{"formula": "wurtzite GaN", "sg": "P63mc", "case": "Al on Ga's site next to a vacancy of Ga, charge -1, C1 symmetry, local vibrational mode: the 3rd highest of 5, in a phonon gap", "xc": "r²SCAN", "normalised kinetic energy distribution (KED) weight of the N atom contributing less to the mode out of 2 nearby": 0.02, "angle between the c axis and the displacement of the defect Al atom [degrees]": 90}
{"formula": "molybdenite (MoS2)", "sg": "P63/mmc", "case": "S monovacancy paired with a C-for-S substitution, 2H polytype, at the measured lattice, charge 0, C3v symmetry, local vibrational mode: the highest of 2, 2-fold degenerate", "xc": "r²SCAN", "KE(defect C)/KE(mode)": 0.93, "maximum kinetic energy distribution (KED) fraction among the 3 molybdenum atoms 1.96 Å from the defect's carbon": 0.02, "kinetic energy fraction of the mode localized on the 2nd largest contributor of the 3 Mo neighbors at 1.96 Å from the defect C": 0.02, "3rd largest fractional contribution to the mode kinetic energy among the 3 Mo neighbors 1.96 Å away from the C of the defect": 0.02}
{"formula": "hexagonal La2O3", "sg": "P-3m1", "case": "Ge-for-La substitution paired with an Al-for-La substitution, charge -3, at a 4-fold site of O, C1 symmetry, local vibrational mode: the 3rd highest of 4", "xc": "r²SCAN", "kinetic energy distribution (KED) fraction for the more strongly contributing of 2 O atoms located 1.80 Å from the defect Al": 0.31, "KE(defect Al)/KE(mode)": 0.28, "kinetic energy distribution (KED) fraction for the more weakly contributing of 2 O atoms located 1.80 Å from the defect Al": 0.27, "mode kinetic energy fraction on O at 1.79 Å from the defect's Al": 0.05, "mode kinetic energy fraction on O at 1.75 Å from the defect's Al": 0.03, "angle between the c axis and the displacement of the defect Al atom [degrees]": 67}
{"formula": "wurtzite ZnO", "sg": "P63mc", "case": "Al on Zn's site next to Cu on Zn's site, charge 0, C1 symmetry, local vibrational mode: the 2nd highest of 7, mainly a stretch of O-Al", "xc": "r²SCAN", "remark": "the structure may be metastable in r2SCAN", "mode kinetic energy fraction on O at 1.79 Å from the defect's Al": 0.41, "KE(defect Al)/KE(mode)": 0.38, "kinetic energy distribution (KED) fraction for the more strongly contributing of 2 O atoms located 1.80 Å from the defect Al": 0.10, "kinetic energy distribution (KED) fraction for the more weakly contributing of 2 O atoms located 1.80 Å from the defect Al": 0.04, "angle between the c axis and the displacement of the defect Al atom [degrees]": 66}
{"formula": "cubic AlAs", "case": "As monovacancy paired with a Be-for-Al substitution, charge 0, C3v symmetry, local vibrational mode: the 2nd highest of 2, in a phonon gap", "xc": "r²SCAN", "KE(defect Be)/KE(mode)": 0.80, "vibration angle of the defect's Be atom from a ⟨111⟩ direction [degrees]": 0}
{"formula": "alpha-Ge", "case": "substitutional Si atom paired with a substitutional In atom, at the measured lattice, charge -1, C3v symmetry, local vibrational mode: the 2nd highest of 2, mainly a stretch of In-Si", "xc": "r²SCAN", "KE(defect Si)/KE(mode)": 0.85, "mode kinetic energy fraction on In at 2.51 Å from the defect's Si": 0.09, "fraction of the mode's kinetic energy on a Ge atom 2.38 Å from the defect's Si atom": 0.02, "vibration angle of the defect's Si atom from a ⟨111⟩ direction [degrees]": 0}
{"formula": "ZrSiO4", "sg": "I41/amd", "case": "P on Si's site next to P on Si's site, charge 0, Cs symmetry, local vibrational mode: the only one", "xc": "r²SCAN", "remark": "the structure may be metastable in r2SCAN; may lie within the host's longitudinal optical band", "fraction of the mode's kinetic energy on the defect P atom that is closer to its nearest O": 0.26, "kinetic energy distribution (KED) fraction for the more strongly contributing of 2 O atoms located 1.53 Å from the defect P": 0.13, "kinetic energy distribution (KED) fraction for the more weakly contributing of 2 O atoms located 1.53 Å from the defect P": 0.13, "mode kinetic energy fraction on O at 1.54 Å from the defect's P": 0.07, "mode kinetic energy fraction on O at 1.55 Å from the defect's P": 0.06, "angle of the mode eigenvector to the c axis at the defect phosphorus atom lying closer to its nearest oxygen neighbour [degrees]": 2}
{"formula": "alpha-quartz GeO2", "sg": "P3121", "case": "P on Ge's site next to a vacancy of O, charge -1, C1 symmetry, local vibrational mode: the 5th highest of 7, mostly of atoms other than the defect's P, in a phonon gap", "xc": "r²SCAN", "normalised kinetic energy distribution (KED) weight of the Ge atom contributing less to the mode out of 2 nearby": 0.03}
{"formula": "cubic In2O3", "case": "Al-for-In substitution, charge +1, C2 symmetry, local vibrational mode: the highest of 2, mostly of atoms other than the defect's Al, in a phonon gap", "xc": "r²SCAN", "remark": "may lie within the host's longitudinal optical band", "kinetic energy distribution (KED) fraction for the more strongly contributing of 2 O atoms located 1.93 Å from the defect Al": 0.18, "kinetic energy distribution (KED) fraction for the more weakly contributing of 2 O atoms located 1.93 Å from the defect Al": 0.18, "kinetic energy distribution (KED) fraction for the more strongly contributing of 2 O atoms located 2.00 Å from the defect Al": 0.04, "kinetic energy distribution (KED) fraction for the more weakly contributing of 2 O atoms located 2.00 Å from the defect Al": 0.04, "kinetic energy distribution (KED) fraction for the more strongly contributing of 2 O atoms located 1.99 Å from the defect Al": 0.03, "kinetic energy distribution (KED) fraction for the more weakly contributing of 2 O atoms located 1.99 Å from the defect Al": 0.03}
{"formula": "zinc-blende InP", "sg": "F-43m", "case": "Be on In's site, charge -1, Td symmetry, local vibrational mode: the highest of 2, 3-fold degenerate", "xc": "r²SCAN", "KE(defect Be)/KE(mode)": 0.81, "maximum kinetic energy distribution (KED) fraction among the 4 phosphorus atoms 2.28 Å from the defect's beryllium": 0.04, "kinetic energy fraction of the mode localized on the 2nd largest contributor of the 4 P neighbors at 2.28 Å from the defect Be": 0.04, "3rd largest fractional contribution to the mode kinetic energy among the 4 P neighbors 2.28 Å away from the Be of the defect": 0.04, "mode KE fraction on one P at 2.28 Å from defect Be (4th highest of 4 values)": 0.04}